{"formula": "Nb₃S₄Se₄Ti", "sg": "P3m1, #156", "case": "under 4.5 GPa", "xc": "r²SCAN+D3(BJ)-ATM", "atomic volume [A^3/atom]": 19.4}
{"formula": "AsCd₆Cs₃P₅Rb₃", "sg": "P31m, #157", "xc": "HSE", "theoretical minimum direct energy gap [eV]": 0.857, "reciprocal of the direction-averaged inverse hole effective mass [mₑ]": 0.157}
{"formula": "C₈H₂Cl₄O₄", "sg": "C2/m, #12", "case": "under 6 GPa", "xc": "HSE06+D3", "theoretical band gap Eg [eV]": 4.20}
{"formula": "SrCaY4O8", "sg": "F-43m", "case": "-2.4% biaxial strain in the (001) plane", "xc": "r²SCAN", "atomic volume [A^3/atom]": 16.0}
{"formula": "HfTa2AlC4", "sg": "P1", "case": "P1 order with 50% unlike pairs", "xc": "rMS-RPBEl", "density of states N(E) averaged over approximately EF ± 0.4 eV [states/eV per atom]": 0.180}
{"formula": "Au₂Cr", "sg": "Pnma, #62", "xc": "GGA-PBEsol", "total magnetic moment per atom [Bohr magnetons per atom]": 0.00}
{"formula": "ZnGa2SnN4", "sg": "Pm", "xc": "SOGGA11", "bulk elastic modulus [GPa]": 167}
{"formula": "SrMoO3", "sg": "Imma", "case": "+1.5% uniaxial strain along [001]", "xc": "DFT-LDA", "remark": "doubtful", "density of states N(E) averaged over approximately EF ± 0.2 eV [states/eV per atom]": 0.391}
{"formula": "pyrochlore indium germanate", "case": "(111) biaxial strain, ε = +1.5%", "xc": "PET-OMAD-S (machine-learned potential)", "ΔE vs. the undeformed cell [meV/atom]": 3.898, "avg. in-plane stress (+ = tension) [GPa]": 3.862}
{"formula": "CH₃F", "sg": "P2₁/c, #14", "case": "under 2 GPa", "xc": "rVV10", "remark": "doubtful: the cells may differ in a second way, such as a distortion that only some of them made, so their differences needn't come from the stated change", "reciprocal of the direction-averaged inverse hole effective mass [mₑ]": 2.070}
{"formula": "CInZr₂ MAX phase", "xc": "GGA-PBEsol", "c33 [GPa]": 233.5, "c44 [GPa]": 80.38, "Poisson's ratio (Voigt–Reuss–Hill average)": 0.217, "longitudinal sound velocity vl (polycrystalline) [km s⁻¹]": 5.893, "polycrystalline shear wave velocity [km s⁻¹]": 3.543, "Debye temperature (elastic) [K]": 445.8}
{"formula": "O₆Pb₂SnTi", "sg": "Fm3̄m, #225", "xc": "MACE-MPA-0 (machine-learned potential)", "E_f [eV atom⁻¹]": -1.98}
{"formula": "B19 TiPt", "sg": "Pmma", "xc": "HSE", "density of states N(E) averaged over approximately EF ± 0.2 eV [states/eV per atom]": 0.575, "mean Fermi speed [10⁵ m/s]": 6.211}
{"formula": "CMo₂P₂Sr₂", "sg": "C2/m, #12", "xc": "MS-B86bl", "remark": "doubtful: it includes the strain energy of another functional's geometry", "E_f [eV atom⁻¹]": -0.52}
{"formula": "Mg₂O₅Zn₃", "sg": "Imm2, #44", "case": "(001) biaxial strain, ε = -1.5%", "xc": "GGA-PBEsol", "ΔE vs. the undeformed cell [meV/atom]": 1.782, "avg. in-plane stress (+ = tension) [GPa]": -1.560}
{"formula": "FeSi₂Ti₂", "sg": "Immm, #71", "case": "sheared by +4.5% between the [001] and [010] axes", "xc": "GGA-PBEsol", "density of states N(E) averaged over approximately EF ± 0.2 eV [states/eV per atom]": 0.724, "ΔE vs. the undeformed cell [meV/atom]": 11.58, "shear stress σs [GPa]": 6.076}